{"compound": "β-Si3N4(0001) with NH2 and NH coverages of 6.0 and 6.0 nm⁻²", "system": "etch step (*N)2(*NH)SiCl + HF(g) + H2O(g) → (*N)2(*NH)SiF + HCl(g) + H2O(g) (HF replacing Cl, with H2O as the proton's relay), 1.50 nm² slab model", "method": "r²SCAN+rVV10", "ZPE correction to Ea (adsorbed state → TS) [eV]": -0.04, "vibrational zero-point correction to the saddle-point energy relative to the infinitely separated reactants [eV]": 0.13, "ΔE_ZPE (coadsorption of both molecules, before reaction) [eV]": 0.18, "vibrational zero-point energy of the separated products relative to that of the separated reactants [eV]": -0.03}
{"compound": "otherwise clean Si(001)-(2×1) with a Ge top layer", "system": "reaction PHC(CH3)3* → PC(CH3)3* + H* (decomposition of an adsorbed fragment; the group's H moves to a surface Ge atom that is three or more bonds from its site, and its P atom bonds to a surface Ge atom that is two bonds from its site) at the two atoms of one dimer (Ge-PHC(CH3)3 and Ge-H), lateral cell area of 2.36 nm²", "method": "r²SCAN+rVV10", "zero-point vibrational energy correction to the barrier height [eV]": -0.10, "ZPE(final state) − ZPE(initial state) [eV]": -0.02}
{"compound": "OH-terminated SiO2(101) (α-cristobalite, single silanols, 4.9 OH nm⁻²)", "system": "etch step (*O)3Si(NH2) + H2O(g) → (*O)3Si(OH) + NH3(g) (H2O replacing NH2), 1.63 nm² slab model", "method": "r²SCAN+rVV10", "ZPE correction to Ea (adsorbed state → TS) [eV]": -0.11, "vibrational zero-point correction to the saddle-point energy relative to the infinitely separated reactants [eV]": 0.00, "zero-point energy correction to the adsorption energy prior to reaction [eV]": 0.11, "vibrational zero-point energy of the separated products relative to that of the separated reactants [eV]": 0.01}
{"compound": "Cl-terminated Si(111)", "system": "reaction GeH4(g) + Cl* → GeH3* + HCl(g) (exchange with a surface group; the two bonds swap partners) at a surface Si atom, lateral cell size 1.15 nm²", "method": "r²SCAN+rVV10", "ΔZPE (adsorbed reactants → transition state) [eV]": -0.04, "ΔE_ZPE of the TS, referenced to infinitely separated reactants [eV]": -0.03, "ZPE correction to the pre-reaction adsorption energy [eV]": 0.01, "vibrational zero-point energy of the separated products relative to the separated reactants [eV]": -0.01}
{"compound": "otherwise H-passivated 4H-SiC(000-1) surface with bilayer-high steps", "system": "reaction SiH3CH3(g) → SiH2CH3* + H* (dissociative adsorption) at two neighbouring atoms of a step's edge (bare Si and bare Si), lateral cell area of 2.62 nm²", "method": "r²SCAN+rVV10", "remark": "its electronic state is in doubt", "zero-point vibrational energy (ZPVE) correction to the barrier height, measured from the adsorbed state [eV]": -0.03}
{"compound": "bare Si(001)-2×1 surface with one Sb atom buried just below the reaction site", "system": "reaction Si2H6(g) → Si2H5* + H* (dissociative adsorption) at the two atoms of one dimer (bare Si and bare Si), lateral cell area of 2.36 nm²", "method": "r²SCAN+rVV10", "remark": "its electronic state is in doubt", "zero-point vibrational energy (ZPVE) correction to the barrier height, measured from the adsorbed state [eV]": -0.01, "ZPE contribution to the saddle-point energy relative to the separated reactants [eV]": 0.01, "ZPE correction to the adsorption energy of the unreacted adsorbed state [eV]": 0.02}
{"compound": "uncovered Ru(0001) surface", "system": "reaction H2O → OH* + H* (dissociative adsorption), lateral cell area of 1.01 nm²", "method": "r²SCAN+rVV10", "zero-point vibrational energy (ZPVE) correction to the barrier height, measured from the adsorbed state [eV]": -0.22, "ZPE contribution to the saddle-point energy relative to the separated reactants [eV]": -0.14, "ZPE correction to the adsorption energy of the unreacted adsorbed state [eV]": 0.08, "ΔZPE of reaction (separated reactants → product) [eV]": -0.06}
{"compound": "fluorinated rutile GeO2(110), with 5.6 terminal F and 5.6 bridging F per nm²", "system": "etch step *GeF2 + HCl(g) → *GeF2-Cl + H (on 1 O) (HCl splitting its H-Cl bond), at a site with one Ge that starts bonded to O at 1.84, O at 1.84, O at 1.86, O at 1.86, F at 1.92 and F at 1.92 Å, 1.07 nm² cell", "method": "r²SCAN+rVV10", "remark": "sensitive to the slab's thickness", "ZPE correction to Ea (adsorbed state → TS) [eV]": 0.03, "vibrational zero-point correction to the saddle-point energy relative to the infinitely separated reactants [eV]": 0.06, "zero-point energy correction to the adsorption energy prior to reaction [eV]": 0.03}
{"compound": "uncovered Ta(110) surface", "system": "reaction RuCp2 → Ru(C5H5)* + C5H5* (dissociative adsorption), lateral cell area of 1.23 nm²", "method": "r²SCAN+rVV10", "remark": "the saddle covers only a later part of the step", "zero-point correction to the activation barrier (from an intermediate) [eV]": -0.03, "ZPE contribution to the saddle-point energy relative to the separated reactants [eV]": -0.16}
{"compound": "clean α-Al2O3(0001) surface", "system": "ligand transfer O* + NbCl5 → O-NbCl4* + Cl*, which hands Cl to a top Al atom (originally bonded to 3 O), A = 1.37 nm² per surface cell", "method": "r²SCAN+rVV10", "ΔZPE of activation from the adsorbed state [eV]": -0.01, "change in zero-point energy from the separated reactants to the transition state [eV]": 0.01, "ZPE correction to the adsorption energy before reaction [eV]": 0.02, "ΔZPE of reaction (separated reactants → product) [eV]": 0.01}
{"compound": "otherwise clean 2×1-reconstructed Si(001) with one As atom at the closest like top site that shares no bond with the site", "system": "reaction H* + H* → H2(g) (recombinative desorption) at the two atoms of one dimer (Si-H and Si-H), lateral cell area of 2.36 nm²", "method": "r²SCAN+rVV10", "zero-point vibrational energy correction to the barrier height [eV]": -0.10, "zero-point energy correction to the reaction energy to the separated products [eV]": -0.16}
{"compound": "fluorinated m-HfO2(-111) with 18.3 F/nm²", "system": "ligand transfer F* + AlH(CH3)2 → H* + AlF(CH3)2, which hands H to a top Hf atom (originally bonded to 5 F and 3 O), A = 1.31 nm² per surface cell", "method": "r²SCAN+rVV10", "remark": "other bonds change too; the starting site has a lower form; the surface is metastable, as it has a lower form", "ΔZPE of activation from the adsorbed state [eV]": -0.02, "change in zero-point energy from the separated reactants to the transition state [eV]": 0.10, "difference in zero-point vibrational energy between the separated products and the separated reactants [eV]": 0.06}